Simulation summary

| Formula | Space group | Theory | Remark | Result |
|---|---|---|---|---|
| SmZn2 | Imma | DFT-r2SCAN | metallic, and in good metals electrons carry most of the heat | Wiedemann–Franz electronic thermal conductivity at 300 K 13 W m-1 K-1; B/G 2.01; longitudinal elastic wave velocity (v_l) 3.73 km/s; transverse sound velocity 2.04 km/s; Debye-averaged speed of sound 2.27 km/s; Debye temperature (Θ_D) 247 K; minimum lattice contribution to the thermal conductivity 0.58 W m-1 K-1 |
| TiIrSn | F-43m | DFT-r2SCAN | - | number of electrons in occupied 3d states per Ti atom 2.7; occupied Ti 3d band centre relative to E_F -1.67 eV; number of electrons in occupied 5d states per Ir atom 8.1; occupied Ir 5d band centre relative to E_F -2.82 eV; number of electrons in occupied 5s states per Sn atom 1.4; occupied Sn 5s band centre relative to E_F -7.75 eV |
| CsPr(SO4)2 (cesium praseodymium sulfate) | Pnna | DFT-r2SCAN | - | main component V_zz of the EFG tensor at Cs 2.75 ×10²¹ V/m²; EFG asymmetry parameter η at the Cs site 0.48; magnitude of the Cs quadrupole coupling constant 0.228 MHz; highest Cs NQR frequency 0.048 MHz; main component V_zz of the EFG tensor at S 0.54 ×10²¹ V/m²; EFG asymmetry parameter η at the S site 0.17 |
| wurtzite LiBr | P63mc | DFT-r2SCAN | - | energy offset between the first and second valence bands 0.00 eV |
| Cs2Rb3KF6 | C2/m | DFT-r2SCAN | - | E_f -2.86 eV/atom |
| LaMgGa2 | Pnma | DFT-r2SCAN | - | worst-axis resistivity scaling figure of merit ρ_0 × λ 40.5 ×10⁻¹⁶ Ω m² |
| CrPS4 | P-1 | r²SCAN+rVV10 | - | electron m* at 4° relative to the a axis 1.0 m_e; electron effective mass at 4° from the b axis 6.2 m_e |
| HfPd6Cu5 | Cmmm | DFT-r2SCAN | - | volume-specific absorption cross-section σ_abs/V of a small sphere in H₂O (400–700 nm) 14 μm²/μm³; volume-specific absorption cross-section σ_abs/V of a small sphere in H₂O (700–1350 nm) 5.1 μm²/μm³ |
| La2RuSe | P4mm | r²SCAN+rVV10 | - | Bader volume averaged over La sites 23.3 Å^3; Bader volume averaged over Ru sites 32.4 Å^3; Bader volume averaged over Se sites 31.5 Å^3 |
| Cs2KSnF8 | P2/m | DFT-r2SCAN | - | number of electrons in occupied 5p states per Sn atom 0.7; occupied Sn 5p band centre relative to the VBM -2.63 eV; number of electrons in occupied 2p states per F atom 5.6; occupied F 2p band centre relative to the VBM -1.13 eV |
| Ca4AmN5 | I4/m | DFT-r2SCAN | - | volume magnetization μ_0M 0.16 T; spin polarisation at the Fermi level 100 % |
| CsK2InP2 | Ibam | r²SCAN+rVV10 shifted to the HSE06 gap | - | static refractive index n(0) 2.52; electronic dielectric constant 6.33; n(589 nm) 2.92; optical birefringence (λ → ∞) 0.136; birefringence (λ = 589 nm) 0.183; direct optical absorption onset E_onset at 1 μm⁻¹ 1.53 eV |
| LiErP4O12 (lithium erbium tetraphosphate) | C2/c | DFT-r2SCAN | - | stiffness coefficient c46 0.4 GPa |
| ZnAlF6 | R-3 | DFT-r2SCAN | - | colour parameter L* 32; colour parameter a* 11; CIELAB yellow-blue coordinate b* 39; CIELAB chroma 41 |
| Zr2IrAl8 | P4/mmm | DFT-r2SCAN | - | real permittivity ε′ at 633 nm 1.4; imaginary relative permittivity (2nk) at 633 nm 19 |
| NH4GaBP2O8(OH) | P21/c | DFT-r2SCAN | - | electron effective mass at 6° from c* 0.48 m_e; electron m* at 6° relative to the a axis 0.53 m_e; electron effective mass along [010] 0.60 m_e |